Simulation summary

We ran r²SCAN on interstitial H in amorphous In-W-O with an In/W atomic ratio of 14/1 (average over samples, Fermi energy at the conduction band bottom, with respect to ½H2) (remark: a learned potential made the glass; the activation energy is too high, to judge by measurements on In-Ga-Zn oxides) and found that its formation energy of the most stable site plus percolation barrier for migration, charge +1 is -0.25 eV.
When H_i in low-density a-InGaZnO4 (ρ = 4.75 g/cm³) (structure 7, 168 atoms per cell, EF = EC, μ = ½E(H2)) is calculated with r²SCAN (remark: a learned potential made the glass; the activation energy is too high, to judge by measurements), the formation energy of the most stable site plus percolation barrier for migration, charge +1 is 0.06 eV.
When interstitial H in amorphous In-Ga-Sn-O with an In:Ga:Sn atomic ratio of 4:1:1 (average over samples, Fermi energy at the conduction band bottom, with respect to ½H2) is calculated with HISS (remark: a learned potential made the glass; the activation energy is too high, to judge by measurements on In-Ga-Zn oxides), the formation energy of the most stable site plus percolation barrier for migration, charge +1 is 0.21 eV.
When interstitial H in amorphous In-Ga-Zn-O with an In:Ga:Zn atomic ratio of 2:1:3 (structure 3, 162 atoms per cell, EF = EC, μ = ½E(H2)) is calculated with HSE06 (relaxed in HSE06) (remark: a learned potential made the glass; the activation energy is too high, to judge by measurements), the formation energy of the most stable site plus percolation barrier for migration, charge +1 is 0.23 eV.